Simulation summary

With DFT (PBE), we obtain for N replacing O (NO) in rock salt cadmium oxide (substitution level 1/16) a unit cell dimension a of 4.784 Å, an average bond length at the dopant site (6 nearest neighbors) of 2.375 Å and a volumetric strain based on volume per atom of 0.049 %.